DFT results

formula	space group	functional	largest atomic spin magnetic moment [μ_B]
tetragonal SmSF	#129	HSE	4.961